DFT results

crystal & symmetry & case & functional & κ$_{L}$ along a in a single 100 nm grain [W m-1 K-1] & b-axis lattice thermal conductivity of a single 100 nm grain [W m-1 K-1] & intragrain lattice thermal conductivity along c for a grain size of 100 nm [W m-1 K-1] \\
\hline
Ga$_{2}$BaGeS$_{6}$ & P1 & temperature: 600 K & r2SCAN meta-GGA & 0.50 & 0.52 & 0.49 \\